Simulation summary

Calculations on a neutral Sn vacancy (V_Sn) in CdZn₃Sn₂O₈ (space group R3̄m, No. 166) (28 atoms per supercell) with HSE06 yield a net spin magnetic moment per cell of 4 μ_B and a maximum local spin moment of 0.835 μ_B. Calculations on Nb4Co3Ni3Al2 (space group Pm) with optB88-vdW (remark: doubtful: it includes the strain energy of another functional's geometry) yield a mixing energy relative to Nb₂Co₃Al and Nb₂Ni₃Al in the P63/mmc structure of -6.341 meV/atom.